First-principles data

Formula; Case; Theory; Remark; Most stable charge state over the full EF range of the a-InGaZnO4 bandgap [e]
substitutional In on an Al site near the amorphous Al2O3/amorphous InGaZnO4 interface; 2.0 Å deep in the a-Al2O3 layer measured from interface 2, bonded to 4 O; r2SCAN meta-GGA; "one site in one model; shallow levels aren't counted"; 0.00